Calculated properties

r2SCAN with HSE06 band edges predicts that the H interstitial (H_{i}) in monoclinic Ba5O6Sr (space group C2/m, No. 12) (growth conditions giving the lowest defect formation energy) has a formation energy in the +1 charge state with the Fermi level at the valence band maximum of -1.27 eV and a formation energy in the -1 charge state with the Fermi level at the valence band maximum of 4.23 eV.

r2SCAN with HSE06 band edges predicts that substitutional Mo on the Nb site (MoNb) in orthorhombic Nb2Pd3Se8 (space group Pbam, No. 55) (remark: further charges may be stable) has a donor level (+1/0) above Ev of 0.76 eV and a donor level (+1/0) below Ec of 0.25 eV.

r²SCAN predicts that orthorhombic In2PbS4 (100) (space group Pnma, No. 62) (Pb-terminated, with S beneath, from the bulk band edges) has an ionization energy of 5.4 eV.

r²SCAN gives monoclinic MgO4W (001) (space group P2/c, No. 13) (O-terminated, with O and MgW beneath) a calculated surface bandgap Eg of 3.38 eV.

r2SCAN+rVV10 predicts that tetragonal NdSbSc (001) (space group I4/mmm, No. 139) (Nd-terminated, with Sb beneath) has an E_surf of 0.9 J m⁻².

r²SCAN predicts that the random-alloy phase of AlxMo1−xP (x = 0.625) (space group F-43m, No. 216) (remark: The cell didn't keep the structure that is given, since its atoms lie 0.36 Å (rms) from their sites, so its values are those of a distorted form) has an average length of the aluminum–phosphorus bonds in this structure of 2.37 angstrom and an average length of the molybdenum–phosphorus bonds in this structure of 2.43 angstrom.

r2SCAN+rVV10 with HSE06 band edges gives substitutional N on the Se site (NSe) in trigonal Ra2Se3Sr (space group P-3m1, No. 164) (site 1b, x/a = 0, y/b = 0, z/c = 0.5) a N_unpaired (q = +2) of 1, a N_unpaired (q = +1) of 0.00, a N_unpaired (q = 0) of 1 and a N_unpaired (q = -1) of 0.00.

r²SCAN gives hexagonal CaMg2O12S3 (space group P63/m, No. 176) a formation energy per atom of -2.2 eV per atom.